[r²SCAN+rVV10] Au/ML-WS2 (single adatom) at 3% biaxial tension: nearest-neighbor S distance at the saddle point of the minimum-barrier hop = 2.64 Å, saddle-point height over the outermost atom of the clean surface, lowest-energy hopping path = 2.03 Å, Bader charge at the transition state of the lowest-barrier hop = 0.00 e, abs(ms) of the adatom from Hirshfeld partitioning, saddle point of the lowest-barrier hop = 0.59 μ_B
[r²SCAN+rVV10] a single P adatom on monolayer 1T-HfS2: nearest S neighbor distance at the minimum-energy binding site = 2.09 Å, vertical adatom height in the most favourable adsorption site, referenced to the clean surface's outermost atom = 1.49 Å, Bader charge at the lowest-energy site = 0.18 e, magnitude of the adatom's Hirshfeld magnetic moment (spin only) at the lowest-energy site = 0.69 μ_B